Task: estimate the PBEsol+SOC result for Al1 Fe1 O6 Sr2 [Fm-3m, #225] (remark: not the ground state).
Answer: density of states within about 0.4 eV of the Fermi energy 0.251 states/eV per atom, largest local magnetic moment (spin contribution) 2.154 μB and largest orbital moment magnitude on any atom 0.004 μB

Q: What does DFT (r2SCAN) give for AlB2-type HfB2 [P6/mmm, #191]?
A: The density of states within about 0.4 eV of the Fermi energy is 0.091 states/eV per atom, the Drude ħω_p (rms average over x, y and z) is 4.774 eV, the unscreened plasma energy in the basal plane is 4.841 eV, the Drude plasma energy ħω_p along the c axis is 4.637 eV, the directionally averaged resistivity–mean free path product is 22.20 10⁻¹⁶ Ω m² and the ab-plane ρ × λ is 21.55 10⁻¹⁶ Ω m².

Task: estimate the rev-vdW-DF2 result for ordered Ta0.75Nb0.25Se2 [R-3m, #166].
Answer: density of states within about 0.4 eV of the Fermi energy 0.514 states/eV per atom

Q: What does vdW-DF3-opt2 give for Cu10 In1 Sn1 [C2/m, #12]?
A: The density of states within about 0.4 eV of the Fermi energy is 0.286 states/eV per atom.

Task: estimate the BEEF-vdW result for Y2Si3Ge [C2221].
Answer: density of states within about 0.4 eV of the Fermi energy 0.384 states/eV per atom and energy of mixing ΔE_mix (reference states: YSi2 and YGe2, both in space group I41/amd) 21.97 meV per atom

Q: What does vdW-DF3-opt2 give for Ga3 Sc4 Si5 [Cm, #8]?
A: The density of states within about 0.4 eV of the Fermi energy is 0.496 states/eV per atom.

Task: estimate the DFT (r2SCAN) result for Ta5VN6 [P-6] (remark: doubtful).
Answer: density of states within about 0.4 eV of the Fermi energy 0.139 states/eV per atom

Task: estimate the optPBE-vdW result for Al1 Ga1 In1 P4 Sb1 [Pm, #6].
Answer: density of states within about 0.4 eV of the Fermi energy 0.161 states/eV per atom

Task: estimate the optB88-vdW result for alpha-Ti [P63/mmc].
Answer: density of states within about 0.4 eV of the Fermi energy 1.355 states/eV per atom

Task: estimate the AM05 result for Ir1 Ru1 Si4 Ti4 [C2/m, #12].
Answer: density of states within about 0.4 eV of the Fermi energy 0.726 states/eV per atom

Task: estimate the r²SCAN+SOC result for Sr2Mo4Si3GeC2 [I4mm].
Answer: density of states within about 0.4 eV of the Fermi energy 0.428 states/eV per atom and energy of mixing ΔE_mix (reference states: SrMo2Si2C and SrMo2Ge2C, both in space group P4/mmm) -1.112 meV per atom

Q: What does DFT (r2SCAN) give for B6 In2 N5 P3 [P3m1, #156]?
A: The density of states within about 0.4 eV of the Fermi energy is 0.054 states/eV per atom.

Task: estimate the AM05 result for WTiSn2S8 [C2/m].
Answer: density of states within about 0.4 eV of the Fermi energy 0.429 states/eV per atom

Q: What does DFT (r2SCAN) give for TaRhPtMn [I-4m2]?
A: The density of states within about 0.4 eV of the Fermi energy is 0.570 states/eV per atom, the maximum zone-centre phonon frequency ω_max of the modelled cell is 224.8 1/cm and the largest local magnetic moment (spin contribution) is 3.937 μB.

Task: estimate the LDA (VWN) result for Al1 Cr2 Fe1 [Pmmm, #47].
Answer: density of states within about 0.4 eV of the Fermi energy 1.129 states/eV per atom and largest local magnetic moment (spin contribution) 0.001 μB

Q: What does hybrid DFT (HSE06) give for N2 Ta1 Zr1 [P-62m, #189] (lattice fixed to that of TaNbN2)?
A: The density of states within about 0.4 eV of the Fermi energy is 0.380 states/eV per atom.

Q: What does hybrid DFT (HSE06) give for Pd2 Si2 Zn1 [C2/m, #12]?
A: The density of states within about 0.4 eV of the Fermi energy is 0.252 states/eV per atom and the maximum zone-centre phonon frequency ω_max of the modelled cell is 387.0 1/cm.

Q: What does SOGGA give for Nb3 S5 Se5 Sn2 [P3m1, #156]?
A: The density of states within about 0.4 eV of the Fermi energy is 0.402 states/eV per atom.

Q: What does DFT (PBEsol) give for Hf1 N6 V1 Zr4 [P3m1, #156] (remark: not the ground state; doubtful)?
A: The density of states within about 0.4 eV of the Fermi energy is 0.449 states/eV per atom, the Voigt–Reuss–Hill shear modulus is 160.3 GPa, the modulus of elasticity (Hill average) is 403.0 GPa, the c11 is 471.1 GPa, the c12 is 160.2 GPa and the c13 is 195.3 GPa.

Q: What does LDA (VWN) give for ordered CoGa0.25Al0.75 [Pmmm, #47]?
A: The density of states within about 0.4 eV of the Fermi energy is 0.539 states/eV per atom.

Task: estimate the DFT (LDA) result for N1 Ti1 Zr2 [Immm, #71].
Answer: density of states within about 0.4 eV of the Fermi energy 0.786 states/eV per atom

Q: What does r²SCAN+SOC give for Al2 Ga4 N4 P1 Sb1 [Cm, #8]?
A: The density of states within about 0.4 eV of the Fermi energy is 0.071 states/eV per atom.

Q: What does revTPSS give for In3SbS2 [Fmmm]?
A: The density of states within about 0.4 eV of the Fermi energy is 0.315 states/eV per atom.

Q: What does r²SCAN+SOC give for Ag1 La1 Mg5 [P4/mmm, #123]?
A: The density of states within about 0.4 eV of the Fermi energy is 0.704 states/eV per atom.

Task: estimate the vdW-DF-cx result for ZrIr2Co [C2/m].
Answer: density of states within about 0.4 eV of the Fermi energy 0.988 states/eV per atom

Task: estimate the SCAN+rVV10 result for Ag1 Ba1 Li1 Y1 [I4/mmm, #139].
Answer: density of states within about 0.4 eV of the Fermi energy 0.906 states/eV per atom

Q: What does DFT (PBEsol) give for B1 C3 Nb2 Ta2 W4 [Cm, #8]?
A: The density of states within about 0.4 eV of the Fermi energy is 0.369 states/eV per atom, the Voigt–Reuss–Hill shear modulus is 162.0 GPa, the modulus of elasticity (Hill average) is 407.9 GPa, the maximum zone-centre phonon frequency ω_max of the modelled cell is 751.2 1/cm, the energy of mixing ΔE_mix (reference states: TaNbW2C2 and TaNbW2B2, both in space group Pm) is -25.64 meV per atom and the polycrystalline Poisson's ratio ν (Hill average) is 0.259.

Q: What does DFT (r2SCAN) give for ordered RuRh2In2.5Ga0.5 [I4mm, #107] (+1% [110] uniaxial strain)?
A: The density of states within about 0.4 eV of the Fermi energy is 0.379 states/eV per atom, the total energy per atom referenced to zero strain is 0.757 meV per atom and the uniaxial stress (+ tensile, − compressive) is 1.557 GPa.

Q: What does DFT (r2SCAN) give for S5 Se1 Zn6 [C2/m, #12]?
A: The density of states within about 0.4 eV of the Fermi energy is 0.195 states/eV per atom.

Task: estimate the TM result for NbRu [Cmmm].
Answer: density of states within about 0.4 eV of the Fermi energy 0.964 states/eV per atom

Q: What does hybrid DFT (HSE06) give for Nb1 O4 Ti1 [I-4m2, #119]?
A: The density of states within about 0.4 eV of the Fermi energy is 0.142 states/eV per atom, the spin polarization ratio near the Fermi energy is 65.62 % and the largest local magnetic moment (spin contribution) is 0.629 μB.

Q: What does HISS give for Al3 Ga2 Ta6 Zn1 [C2, #5]?
A: The density of states within about 0.4 eV of the Fermi energy is 0.305 states/eV per atom and the energy of mixing ΔE_mix (reference states: Ta2ZnAl and Ta2GaAl, both in space group Amm2) is -10.60 meV per atom.